DFT results

- clean W(110) surface, reaction Hf(NMe2)4 → Hf(NMe2)3* + NMe2* (Hf(NMe2)4 = tetrakis(dimethylamido)hafnium) at a full inhibitor layer of butyltrihydroxysilane (bound by Si(nBu)(OH)3 → SiC4H11O3* + ½ H2; 5.4 per nm²), A = 1.48 nm², P = 10 Pa: transition-state theory on optB88-vdW//r2SCAN+rVV10 (remark: not checked against measurements; a surface atom is drawn up, over an unknown barrier; from a constrained structure, not a true saddle; its electronic state is in doubt; with estimated vibrations) log10(k/s⁻¹) from the adsorbed state at 250 °C -114.8
- clean Cu(111) surface, reaction AlH3(NMe3) → AlH3* + NMe3* (AlH3(NMe3) = trihydrido(trimethylamine)aluminium) at a full inhibitor layer of butanethiol (bound by BuSH → C4H9S* + ½ H2; 6.1 per nm²), less one molecule per cell,, A = 1.48 nm², P = 10 Pa: transition-state theory on rev-vdW-DF2//r2SCAN+rVV10 (remark: not checked against measurements; a higher saddle may lie on the way; from a constrained structure, not a true saddle; the top may be a constrained point on the way into the layer; with estimated vibrations) log10(k/s⁻¹) from the adsorbed state at 250 °C 8.2
- TiN(111), with a full layer of O in the places of the next N, and H on one O in three, carrying the product of O-H* + CoCp(CO)2 → O-Co(CO)2* + CpH, reaction Co(CO)2* + H2 → CoH(CO)2* + H* (with that H on an atom that held the fragment), 0.93 nm² cell, gas at 10 Pa: transition-state theory on rev-vdW-DF2//r2SCAN+rVV10 (remark: not checked against measurements; includes a rearrangement of the surface; the precursor's own reaction is doubtful; with estimated vibrations) log10(k/s⁻¹) from the adsorbed state at 250 °C 7.0
- amorphous HfO2 with 6.7×10¹⁴ OH/cm², reaction GaCl3 → GaCl2* + Cl* at a full inhibitor layer of (dimethylamino)trimethylsilane (bound by SiMe3(NMe2) + H* → SiC3H9* + C2H7N; 2.5 per nm²), A = 1.19 nm², P = 10 Pa: transition-state theory on optB88-vdW//r2SCAN+rVV10 (remark: not checked against measurements; one patch of a glass that a learned potential made; with estimated vibrations) log10(k/s⁻¹) from the adsorbed state at 250 °C -0.1
- clean Ru(0001) surface, reaction [C2H5S]* + Ru(tmm)(CO)3 → [C2H5S]Ru(tmm)(CO)2* + CO (Ru(tmm)(CO)3 = tricarbonyl(trimethylenemethane)ruthenium) at a full inhibitor layer of diethyl disulfide (bound by Et2S2 → 2 C2H5S*; 2.5 per nm²), A = 1.57 nm², P = 10 Pa: transition-state theory on optB88-vdW//r2SCAN+rVV10 (remark: not checked against measurements; from a constrained structure, not a true saddle; with estimated vibrations) log10(k/s⁻¹) from the adsorbed state at 250 °C -17.1
- hydroxylated hexagonal La2O3(0001) (10.0 OH/nm²), reaction O-H* + Hf(NMe2)4 → O-Hf(NMe2)3* + HNMe2 (Hf(NMe2)4 = tetrakis(dimethylamido)hafnium) at a full inhibitor layer of aniline (bound by aniline + OH* → C6H6N* + H2O; 3.3 per nm²), A = 1.20 nm², P = 10 Pa: transition-state theory on HSE06-D3(BJ)//r2SCAN+rVV10 (remark: not checked against measurements; a higher saddle may lie on the way; an unconfirmed saddle; the slab has a lower form; the surface has many forms, and lower ones may exist; with estimated vibrations) log10(k/s⁻¹) from the adsorbed state at 250 °C -13.3
- methylated a-SiO2 (SiOCH model) with 2.8 Si-CH3 and 1.4 OH per nm², reaction Ru(tmm)(CO)3 → Ru(tmm)(CO)2* + CO (Ru(tmm)(CO)3 = tricarbonyl(trimethylenemethane)ruthenium) at a full inhibitor layer of bis(dimethylamino)dimethylsilane (bound by SiMe2(NMe2)2 + H* → SiC4H12N* + C2H7N; 0.7 per nm²), A = 1.45 nm², P = 10 Pa: transition-state theory on HSE06-D3(BJ)//r2SCAN+rVV10 (remark: not checked against measurements; a spectator ligand has slipped on or left its metal; from a constrained structure, not a true saddle; one patch of a glass that a learned potential made; the constraint may raise the top; the slab may have a lower form; the true top may be higher; with estimated vibrations) log10(k/s⁻¹) from the adsorbed state at 250 °C -11.1
- β-Si3N4(0001) with 6.0 OH and 6.0 NH per nm², carrying the product of O-H* + Mo(C6H6)2 → O-Mo(C6H6)(C6H6·H)*, reaction Mo(C6H6)(C6H6·H)* + H2 → MoH(C6H6)(C6H6·H)* + H* (with that H on an atom that held the fragment), A = 1.50 nm², P = 10 Pa: transition-state theory on optB88-vdW//r2SCAN+rVV10 (remark: not checked against measurements; a higher saddle may lie on the way; a lower path may exist; the slab has a lower form; with estimated vibrations) log10(k/s⁻¹) from the adsorbed state at 250 °C 1.8
- OH-terminated disordered RuO2 layer on Ru(0001) at 3.8 OH/nm², modelling native ruthenium oxide, reaction O-H* + hexyne → O-(hexyne·H)* (hexyne = 3-hexyne), A = 1.57 nm², P = 10 Pa: transition-state theory on optB88-vdW//r2SCAN+rVV10 (remark: r2SCAN+rVV10 missed its lab check on sticking probabilities; a structure isn't fully relaxed; its electronic state is in doubt; one patch of a glass that a learned potential made; other bonds change too; the path was followed in a higher electronic state; with estimated vibrations) log10(k/s⁻¹) from the adsorbed state at 250 °C -1.2
- amorphous Si2N2O with 1.7 NH2, 3.4 OH and 3.4 NH per nm², reaction N-H* + Hf(MeCp)2Me(OMe) → N-Hf(MeCp)2Me* + MeOH (Hf(MeCp)2Me(OMe) = methoxo(methyl)bis(methylcyclopentadienyl)hafnium), 1.18 nm² cell, gas at 10 Pa: transition-state theory on ωB97M-V//r2SCAN+rVV10 (remark: r2SCAN+rVV10 missed its lab check on sticking probabilities; its edge-sharing tetrahedra may be unusually reactive; one patch of a glass that a learned potential made; the slab has a lower form; with estimated vibrations) log10(k/s⁻¹) from the adsorbed state at 250 °C -1.8
- hydroxylated ZrO2(-111) in the monoclinic phase, with 4.5 bridging OH/nm², reaction [C6H6N]* + Zr(NMe2)4 → NMe2* + [C6H6N]Zr(NMe2)3* (Zr(NMe2)4 = tetrakis(dimethylamido)zirconium) at a full inhibitor layer of aniline (bound by aniline + OH* → C6H6N* + H2O; 2.3 per nm²), A = 1.33 nm², P = 10 Pa: transition-state theory on ωB97M-V//r2SCAN+rVV10 (remark: not checked against measurements; from a constrained structure, not a true saddle; the top lies beyond the product, and no barrier on the way was located; with estimated vibrations) log10(k/s⁻¹) from the adsorbed state at 250 °C 4.8
- clean Ir(111) surface, reaction MoO2Cl2 → MoO2Cl* + Cl* at a full inhibitor layer of aniline (bound by aniline → aniline*; 1.3 per nm²), A = 1.59 nm², P = 10 Pa: transition-state theory on optB88-vdW//r2SCAN+rVV10 (remark: not checked against measurements; with estimated vibrations) log10(k/s⁻¹) from the adsorbed state at 400 °C 12.6